According to PET-OMat-S (machine-learned potential), P substituting for Se (site 1 of 3) in Rb2Sb2SSe3 (space group P1) (1 in 12) has a ΔE_sub of 1.7 eV.
At the r²SCAN+rVV10 level, CoCaSi (space group No. 129) shows an average volume per atom of 19 Å³ per atom.